* MgP2N4 (I-42d, no. 122): DFT-r2SCAN average volume per atom 9.6 A^3/atom
* InGa3As4 (P-43m): DFT-HSE06 calculated Eg 1.00 eV; vs measured: In0.25Ga0.75As (alloy, F-43m): band gap = 1.18 eV (film, strained on GaAs, optical measurement)